formula	space group	case	functional	result
B2 Co5 P1	Fmmm	ruthenium substituting for cobalt (Ru_{Co}) (4-fold site), substitution level 1/20	DFT-HSE06	electronic density of states near the Fermi level (within about 0.4 eV) 0.193 states/eV per atom; degree of spin polarisation around EF 15.96 %; maximum local spin moment 1.666 Bohr magnetons
Pd1 Pt1 Zn4	-	slab model of the (100) surface, thickness ≈ 8 Å, indices referred to the ordered cell, Ag substituted for the outermost Zn	DFT-PBEsol	average nearest-neighbor distance 2.648 Å; geometric thickness (center to center of the outermost atoms) 7.063 Å; dNN between a substituted site and the rest of the film 2.782 Å
Ag8 Ga1 Zn2	C2/m	-	PET-OMat-S (machine-learned potential)	cell volume per atom 17 Å³/atom
BaTlSb	P63mc	(10-10) surface, 4.2 Å film	DFT-HSE06	calculated minimum direct energy gap 1.088 eV